formula & case & theory & remark & result \\
\hline
H_i in a-InGaSnZnO (In:Ga:Sn:Zn = 2:1:1:2) & averaged over sites & HSE06 (relaxed in HSE06) + transition-state theory with r²SCAN prefactors & a learned potential made the glass; not checked against measurements & log10 of the lowest-barrier hop's rate per second (charge +1, the proton moves to another O, at 100 °C) 4.2; log10 of the lowest-barrier hop's rate per second (charge +1, the proton moves to another O, at 250 °C) 6.7; log10 of the lowest-barrier hop's rate per second (charge +1, the proton moves to another O, at 400 °C) 8.2 \\
interstitial H in amorphous In-Ga-Zn oxide (In:Ga:Zn = 2:1:3) & mean over sites & DD-PBE0 + transition-state theory with r²SCAN prefactors & a learned potential made the glass; not checked against measurements; in r2SCAN it would probably ionise first at some sites & log10 of the lowest-barrier hop's rate per second (charge -1, H moves among the metals, at 100 °C) 3.3 \\
Cl_i in a-In-Ga-Zn-O (In:Ga:Zn = 3:1:1) & averaged over sites & r²SCAN + transition-state theory & a learned potential made the glass; not checked against measurements; a lower hop is often missed; one hop doesn't show how mobile it is & log10 of the lowest-barrier hop's rate per second (charge -1, Cl moves to another place, at 100 °C) -1.6; log10 of the lowest-barrier hop's rate per second (charge -1, Cl moves to another place, at 250 °C) 2.5; log10 of the lowest-barrier hop's rate per second (charge -1, Cl moves to another place, at 400 °C) 4.8 \\
an O vacancy holding one H in amorphous In-Zn oxide (In:Zn = 1:5) & mean over sites & r²SCAN + transition-state theory & a learned potential made the glass; not checked against measurements; in r2SCAN it would probably ionise first at some sites & log10 of the lowest-barrier hop's rate per second (charge +1, from H on metal to a hydroxyl, at 100 °C) -2.0 \\